First-principles data

MoNb5N6 (P-31m)
functional: DFT-LDA
remark: doubtful: it includes the strain energy of another functional's geometry
E_mix (ref. MoN and NbN, both P63/mmc): -12.57 meV per atom